Calculated properties

Q: What does r²SCAN give for the N–vacancy pair moving on the C sublattice in SiC (space group P63mc) (4H, 1- charge state)?
A: The energy barrier for migration within the (0 0 1) plane is 3.85 eV, the maximum E_saddle among steps that move the dopant is 3.44 eV and the upper limit of the migration energy for three-dimensional diffusion is 5.15 eV.

Task: estimate the r²SCAN result for La migration by the vacancy mechanism in GeO2 (space group P42/mnm) (rutile, on Ge's site, paired with a vacancy of Ge, charge -5).
Answer: [0 0 1] migration barrier 2.68 eV, maximum E_saddle among steps that move the dopant 1.10 eV, upper bound to the energy barrier for 2D migration in the (1 -1 0) plane 2.88 eV and upper limit of the migration energy for three-dimensional diffusion 3.14 eV

Q: What does r²SCAN give for the Pd–vacancy pair moving on the Ta sublattice in TaN (space group P-6m2) (WC-type)?
A: The energy barrier for migration within the (0 0 1) plane is 2.74 eV, the maximum E_saddle among steps that move the dopant is 2.16 eV and the upper limit of the migration energy for three-dimensional diffusion is 4.00 eV.

Q: What does RPA+ on r2SCAN's orbitals give for Co migration by the interstitial mechanism in GaN (wurtzite, charge +2, unpaired electrons: 3) (remark: this method missed its lab check)?
A: The (0 0 1) in-plane migration barrier is 1.33 eV.

Q: What does r²SCAN give for N_i diffusion in Ag (space group Fm-3m) (fcc)?
A: The three-dimensional migration energy is 0.68 eV.

Q: What does r2SCAN on a learned potential's paths give for Al_i diffusion in C38-type MnAlGe (path: the easiest)?
A: The E_mig is 0.89 eV.

Task: estimate the r2SCAN+rVV10 on a learned potential's paths result for Al migration by the vacancy mechanism in Al2SbAs (space group P-4m2) (charge: 3, path: the easiest).
Answer: E_mig 1.28 eV

Q: What does HSE06 on a learned potential's paths give for Ge vacancy diffusion in GeAs2Te4 (space group R-3m) (ion charge: 2, path: the easiest)?
A: The E_mig is 1.79 eV.

Task: estimate the r²SCAN result for He_i diffusion in WSe2 (space group P63/mmc) (bulk 2H, neutral charge state).
Answer: energy barrier for migration within the (0 0 1) plane 0.91 eV

Task: estimate the HSE result for S_i diffusion in YF3 (space group Pnma) (orthorhombic, 2+ charge state).
Answer: [0 1 0] migration barrier 0.98 eV

Q: What does r²SCAN give for Au migration by the vacancy mechanism in Ti (space group P63/mmc) (hcp, on Ti's site, paired with a vacancy of Ti)?
A: The energy barrier for migration within the (0 0 1) plane is 0.91 eV, the maximum E_saddle among steps that move the dopant is 0.91 eV, the upper limit of the migration energy for three-dimensional diffusion is 1.11 eV, the diffusion activation energy is 3.08 eV, the E_f^vac is 2.34 eV and the vacancy–solute binding energy (positive values indicate attraction) is 0.17 eV.

Q: What does RPA+ on r2SCAN's orbitals give for In_i diffusion in ZrO2 (monoclinic, 1+ charge state) (remark: this method missed its lab check)?
A: The (1 0 0) in-plane migration barrier is 2.15 eV.

Task: estimate the HSE result for Ni migration by the interstitial mechanism in Y2O3 (space group Ia-3) (bixbyite, charge +2, unpaired electrons: 2).
Answer: three-dimensional migration energy 1.23 eV

Task: estimate the CCSD(T) embedded in RPA+ result for C_i diffusion in La2O3 (hexagonal, 2- charge state) (remark: this method missed its lab check).
Answer: (0 0 1) in-plane migration barrier 1.77 eV

Q: What does CCSD(T) embedded in RPA+ give for Cl_i diffusion in AlN (wurtzite, 1+ charge state) (remark: this method missed its lab check)?
A: The three-dimensional diffusion barrier is 1.60 eV.

Q: What does HSE give for Si_i diffusion in ZnO (wurtzite, 4+ charge state) (remark: this method missed its lab check)?
A: The (0 0 1) in-plane migration barrier is 2.38 eV.